Computed values

Calculations on Bi₃In₂Au₄ in C2/m with r2SCAN+rVV10 yield a formation energy of -0.02 eV per atom.

Calculations on CoZrSc₄ in P4/mmm with DFT (r2SCAN) yield a formation energy of -0.08 eV per atom.

Calculations on RhNaKO₃ in C2/m with DFT (r2SCAN) yield a formation energy of -1.33 eV per atom.

With DFT (r2SCAN), we obtain for Mn₄YP₂ in P4₂/mnm a formation energy of -0.75 eV per atom.

With DFT (r2SCAN), we obtain for Ir₄MgSc₅ in P4/mmm a formation energy of -0.92 eV per atom.

With r2SCAN+rVV10, we obtain for Ba₄Si₃Br₂ in P2₁/c a formation energy of -1.24 eV per atom.

Calculations on LaCsSiS₄ in P2₁/m with r2SCAN+rVV10 yield a formation energy of -1.74 eV per atom.

Calculations on zircon-type VCeO₄ with r2SCAN+U yield a formation energy of -3.19 eV per atom.

With r2SCAN+rVV10, we obtain for C₁₂H₁₆N₂O₄Se in C2 a formation energy of -0.24 eV per atom.

Calculations on Pd₂BaSi₂ in C2/m with DFT (r2SCAN) yield a formation energy of -0.75 eV per atom.

Calculations on InLa₅ in P6̄2m with DFT (r2SCAN) yield a formation energy of -0.21 eV per atom.

Calculations on Au₁₀Mg₃Y₄ in Cmce with DFT (r2SCAN) yield a formation energy of -0.83 eV per atom.